First-principles data

Calculations on PbZn2S3 [P3m1] with MACE-MPA-0 (machine-learned potential) yield an elastic constant C11 of 69.70 GPa, an elastic constant C12 of 40.80 GPa, an elastic constant C13 of 24.83 GPa, an elastic constant C33 of 96.48 GPa and an elastic constant C44 of -19.32 GPa.